Simulation summary

r2SCAN meta-GGA predicts that monoclinic Lu₂Ag₂Se₃S [No. 8] (at 2 gigapascals) has a minimum optical phonon frequency ω_min at the Γ point (imaginary modes negative) of 38.40 cm^-1, a direction-averaged optical dielectric constant of 7.100 and a direction-averaged n(0) of 2.665. MACE-MPA-0 (machine-learned potential) gives tetragonal MgSc₂Cu [No. 123] a C44 of 48.63 GPa, a Voigt-Reuss-Hill Poisson ratio ν_VRH of 0.273, a polycrystalline longitudinal elastic wave velocity v_l of 5.134 km s⁻¹, a shear sound speed (polycrystalline) of 2.870 km s⁻¹ and a θ_D from the mean sound velocity of 348.0 K. LAK predicts that hexagonal Sc₄InB₂S [No. 187] has a ΔE_f of -0.68 eV per atom. HSE06 hybrid DFT predicts that orthorhombic Cr₄N [No. 65] (remark: doubtful: it relaxed to a cell whose proportions differ from the given one's by over 8%) has a calculated band gap of 0.00 eV. PBEsol on HSE06 bands with spin–orbit coupling predicts that α-SnS (under biaxial strain of -0.75% in the (001) plane) has a directionally averaged electron mobility at room temperature of 198.5 cm² V⁻¹ s⁻¹, an average in-plane electron mobility at room temperature (strain plane) of 194.8 cm² V⁻¹ s⁻¹, a μ_e,⊥(300 K) along the strain-plane normal of 206.0 cm² V⁻¹ s⁻¹ and a mean in-plane hole mobility at room temperature (plane of strain) of 25.45 cm² V⁻¹ s⁻¹. Experiment gives SnS (Pnma) an electron mobility of 8.3 cm²/(V s) (polycrystal, n-type, grain-boundary scattering present) and a hole mobility of 90 cm²/(V s) (single crystal, 1e+18 carriers per cm³, 300 K, p-type). HSE06 hybrid DFT gives trigonal Cu₃Al₃SeS₅ [No. 157] a calculated lowest direct bandgap of 0.622 eV. HSE06 hybrid DFT gives ScBiS [P4/nmm] (remark: doubtful) a minimum optical phonon frequency ω_min at the Γ point (imaginary modes negative) of -115.3 cm^-1. MS2 predicts that AlB2-type NbB2 [P6/mmm] (-0.8% biaxial strain in the (10-10) plane) has a volume per atom of 9.0 Å^3/atom. GLLB-SC predicts that orthorhombic InAl₂N₃ [No. 44] has a calculated lowest direct bandgap of 3.177 eV. HSEsol predicts that tetragonal BaRuAs [No. 129] has a calculated band gap of 0.00 eV. DFT (PBEsol) predicts that triclinic In₂PbI₅Cl [No. 1] has a polycrystalline longitudinal elastic wave velocity v_l of 1.706 km s⁻¹, a shear sound speed (polycrystalline) of 0.818 km s⁻¹ and a θ_D from the mean sound velocity of 80.92 K. DFT (PBEsol) gives orthorhombic SrCaAu₂Zn [No. 44] a ΔE_f of -0.60 eV per atom.